Ti2CrIr (space group P4/mmm, #123), Pt_Ir center, 1 out of 8
functional: r²SCAN+rVV10
spin polarization ratio near the Fermi energy: -64.33 %
highest spin moment of any atom: 1.616 μ_B

ordered Sn0.2Ge0.8S0.2Se0.8 (space group R3m, #160)
functional: HISS
theoretical band gap Eg: 0.69 eV

Ag4Cd2SnPbTe8 (space group Amm2, #38)
functional: r2SCAN
theoretical band gap Eg: 0.00 eV

ZnSi2O5 (001) surface (space group Cmcm, #63), 9.7-Å-thick slab
functional: r2SCAN
ionization potential: 7.64 eV

CaTiF6 (calcium hexafluorotitanate) (space group C2/m, #12), (100) surface plane, 12.3-Å-thick slab
functional: SCAN+rVV10
remark: doubtful: it includes the strain energy of another functional's geometry
surface energy σ: 0.38 J/m^2

Rb2AgCl7 (010) surface (space group C2/m, #12), 10.3-Å-thick slab
functional: r2SCAN
ionization potential: 7.17 eV

CaF2 (space group Pnma), Sc substituting for Ca, 1 in 8
functional: PET-OMat-S (machine-learned potential)
substitutional energy: 2.42 eV

Nb3N (space group Pnma, #62)
functional: r²SCAN+SOC
electronic DOS in a window of about ±0.4 eV centered on the Fermi energy: 0.473 states/eV per atom

ordered GeS0.375Se0.5Te0.125 (space group Pm, #6)
functional: r²SCANh
theoretical widest band gap in the vicinity of the Fermi level: 1.466 eV
theoretical energy of the lowest unoccupied state relative to the highest occupied state: 1.466 eV

Y5Si3 (space group P63/mcm), Pd substituting for Si, 1 in 12
functional: HSE06
substitutional energy: 0.58 eV

Ga4NAs2Sb (space group I-4, #82), Se_Sb center, 1 out of 4
functional: r2SCAN
a-axis length: 5.512 Å
lattice parameter c: 10.79 Å
mean dopant-site bond length (CN = 4): 2.553 Å
ΔV_atom/V_atom: -0.778 %

Ti5Ru4Pd (space group P4/mmm)
functional: PBEsol
ΔEf: -0.69 eV per atom

HfMoO4 (space group I41/amd), (110) surface, 7.0 Å film
functional: r2SCAN
remark: doubtful: two programs disagree under PBEsol
net magnetization: 0.33 Bohr magnetons per atom

SnS2 (tin disulfide) (space group P4_2/nmc, #137)
functional: r²SCAN+D3(BJ)
theoretical band gap Eg: 1.40 eV
observed: SnS2 (P-3m1): band gap 2.22 eV (single crystal, n-type, grown by chlorine vapor transport)

CaNi2In2 (001) surface (space group C2/m, #12), 9.7-Å-thick slab
functional: r2SCAN
remark: doubtful
electronic DOS in a window of about ±0.2 eV centered on the Fermi energy: 0.656 states/eV per atom

ordered Sn0.25Ge0.75 (110) surface (space group Imm2, #44), film thickness: 11.9 Å, termination: H
functional: PET-MAD-S 1.6 (machine-learned potential)
surface energy γ relative to the bulk crystal and gas-phase H2: 0.539 J/m^2